Computed values

A carbon–carbon defect pair (C$_{\mathrm{B}}$–C$_{\mathrm{B}}$) in c-BN (charge 0, atom: N with 2 C at 1.47 Å and 2 B at 1.59 Å, 1.5 Å from the defect) was studied in r²SCAN, where its ground-state partial charge on nitrogen from Bader analysis equals -1.46 e and its shift in the QTAIM atomic charge of N from its value in the defect-free crystal equals 0.73 e.
A C atom (in C3H9Si; bonded to 3 H and Si; one of 3 alike) of reacted SiMe3Cl (split into C3H9Si (on F) and Cl (on Ga)) on fluorinated β-Ga$_2$O$_3$(010) (terminal F 2.9 nm⁻², bridging F 8.7 nm⁻²) (0.73 nm⁻² coverage) was studied in r2SCAN on r2SCAN+rVV10 geometries (remark: the surface is metastable, as it has a lower form; other products may be lower), where its Bader effective charge of carbon in the ground state equals -0.72 e, its Bader charge of C with the core hole (hole charge included) equals -1.43 e, its screening electrons gained by the adsorbate with the core hole (Bader count, which overstates charge transfer) equals 0.08 and its CLS_max − CLS_min for C 1s over like atoms (initial state) equals 0.25 eV.
A carbon–yttrium defect pair (C$_{\mathrm{O}}$–Y$_{\mathrm{Al}}$) in alpha-Al$_2$O$_3$ [R$\bar{3}$c, rhombohedral] (charge -1, spin 1/2, about C1 symmetry, nucleus: O with 4 Al at 1.85 to 1.96 Å, 2.65 Å from the atom with the most spin) was studied in HSE06, where its smallest-magnitude principal value of the ¹⁷O hyperfine tensor equals -19.5 MHz, its ¹⁷O principal hyperfine coupling constant (middle by magnitude) equals -19.6 MHz, its ¹⁷O A-tensor eigenvalue of largest magnitude equals -32.4 MHz and its core contribution to the ¹⁷O Fermi contact term equals 2.92 MHz.
Within TASK on r2SCAN geometries, thallium-doped Si$_3$Ge (P-4m2) containing 3.8×10²⁰ cm⁻³ of substitutional Tl_Si (1.04% of that sublattice) (chemically ordered alloy, supercell of neutral dopants, mm2 dopant site with 2 Si and 2 Ge nearest neighbors, lattice constants from undoped r2SCAN, SOC not included) (remark: not checked against measurements; another form is close in energy, and other methods may prefer it; one dopant per cell can't show mixed charge states) is found to have a number of valence-band holes per acceptor of 1.
Within PBEsol, the band of the C-H stretch of CH3 bonded to Al and Mo (the lower in wavenumber of 2 such; one mode per cell) at the reacting site after the step AlHMe2 → AlMe2* + H* on Mo(110) with no preadsorbed species (1.1 nm² supercell) (remark: not checked against measurements; the product may have lower forms) is found to have a surface-normal component of the infrared intensity per cell of 1.4 km/mol.
An ordered monolayer of the carboxylic acid C13H10O2 (R-COOH → RCOO* + H*, R = biphenyl-4-yl, H* on a surface anion) on bare m-ZrO$_2$($\bar{1}$11) surface (areal density 2.25 nm⁻², 1-molecule supercell) was studied in rev-vdW-DF2 (remark: this kind of calculation missed its lab check), where its film thickness from the topmost atom of the uncoated substrate to the topmost atom of the monolayer, ignoring hydrogen equals 6.2 Å.
Ge–Ge bond rupture on HF$_2$⁻ attack in aqueous medium (germanium represented by the cluster Ge(OH)$_2$F–GeH$_3$) (3 added explicit waters, c(etchant) = 1 mol/L, along the associative path) was studied in LC-ωPBE-D3(BJ)/SMD//B3LYP-D4 (remark: this method missed its lab check; the change with temperature is unreliable; B3LYP-D4 and ωB97M-V disagree, so the saddle may be misplaced; ωB97M-V's barriers for Ge and SiGe are far above those from measured etch rates), where its common logarithm of the transition-state theory (TST) rate per bond per second in 1 molar etchant at 80 °C equals -11.7.
A Ga atom (bonded to 5 O at 1.90 to 2.04 Å) in amorphous In-Ga-O with In:Ga = 1:1 (melt-quench model no. 5, without defects) was studied in HSE06 on r2SCAN geometries (remark: such values missed their lab check; a learned potential made the glass), where its nuclear quadrupole coupling constant C_Q of ⁷¹Ga equals 14.9 MHz.
Within r²SCAN, interstitial O in PtAl2 [Fm-3m] (having pushed one Pt off its site) (remark: another form has nearly the same energy) is found to have a relaxation volume in a 192-site supercell of 5.3 Å3, a nearest defect atom–Al distance of 1.86 Å and a net atomic charge of the O defect atom from Bader analysis of -1.81 e.
Within LAK on r2SCAN geometries, MgZnO2 (Pmc21) with Si on 3.12% of the Mg sites (6.6×10²⁰ cm⁻³) (ordered alloy, periodic array of neutral dopants, at the undoped r2SCAN lattice, no spin-orbit coupling) (remark: the same calculation in HSE06 missed its lab check) is found to have a calculated bandgap shift upon doping, measured between the host-like band edges of -0.103 eV.
The etch step (*Ge)SiH2(OH) + HCl(g) → *GeH + SiH2Cl(OH)(g) (HCl breaking the last Si-Ge back bond) on H-terminated Ge(111) (one H per surface Ge atom) (1.25 nm² supercell) was studied in RPBE//r2SCAN+rVV10 (remark: r2SCAN+rVV10 missed its lab check on barriers), where its energy barrier from the adsorbed reactants to the transition state equals 1.49 eV, its E(TS) − E(separated reactants) equals 1.46 eV and its reverse barrier from the adsorbed products equals 2.14 eV.
An O atom (bonded to Ru, and to Hf of the surface) of intact adsorbed RuO4 on hydroxylated monoclinic HfO2(001), with 7.6 bridging OH per nm² (coverage 0.95 per nm²) was studied in r2SCAN on r2SCAN+rVV10 geometries (remark: less sure, as electrons probably drifted into a level that the hole pulls down), where its Bader charge of O with the core hole (hole charge included) equals -0.52 e and its screening electrons gained by the adsorbate with the core hole (Bader count, which overstates charge transfer) equals 0.51.